Formula, Space group, System, experimental value, Functional, Remark, Result
Sr2RuFeO6, Fm-3m, -, -, AM05, not the ground state, net spin moment 0.6 μ_B/atom
PdGa5, I4/mcm, "Pb substituting for Ga (2-fold site), 1 in 20", -, r2SCAN, -, unit-cell parameter a 6.494 Å; c 10.14 Å; mean distance between the dopant and its 2 nearest neighbours 2.677 Å; lattice volume change on a per-atom basis 4.394 %
L11 CoPt, -, "(11-20)-oriented surface, 8.0 Å film", "bulk CoPt (phase not stated): band gap 0 eV (metallic, no gap)", LDA, -, calculated E_gap 0.0 eV
orthorhombic Al3 Cu2 Ir1, "Cmmm, orthorhombic", -, -, PBE, doubtful: it includes the strain energy of another functional's geometry, E_form -0.4 eV per atom
tetragonal Ba2 O6 Pb1 Sn1, "I4/m, tetragonal", "(100)-oriented surface, 11.8 Å film", -, r2SCAN, -, E_vac − E_CBM 5.5 eV
MnP-type cobalt monophosphide, -, "(100)-oriented surface, 7.5 Å film", -, vdW-DF2, -, average DOS within approximately ±0.2 eV of the Fermi level 0.797 states/eV per atom
trigonal S4 Se4 Ta1 W3, "P3m1, trigonal", "W-site Sb (site 1 of 3), 1 in 9", -, PBE, -, average DOS within approximately ±0.4 eV of the Fermi level 0.270 states/eV per atom
orthorhombic ordered Hf₀.₅Ti₀.₅O₂, "P2₁2₁2, orthorhombic", "(010)-oriented surface, 10.1 Å film", -, PBEsol, -, calculated minimum direct energy gap 2.871 eV
monoclinic Ge2 N4 Si1, "P2₁/m, monoclinic", "(010)-oriented surface, 4.5 Å film", -, PBE, doubtful: it includes the strain energy of another functional's geometry, surface energy 2.2 J m-2
rhombohedral Co1 Ni1 Si4, "R-3m, rhombohedral", -, -, LDA, doubtful: it includes the strain energy of another functional's geometry, E_form -0.6 eV per atom
orthorhombic Ge1 Si1 Ti1, "F222, orthorhombic", "(110)-oriented surface, 8.5 Å film", -, r2SCAN, -, average DOS within approximately ±0.2 eV of the Fermi level 0.516 states/eV per atom
monoclinic Ge1 Ni1 Pd1 Si1, "P2₁, monoclinic", "(001)-oriented surface, 16.7 Å film", -, LDA, doubtful: it includes the strain energy of another functional's geometry, surface energy 1.2 J m-2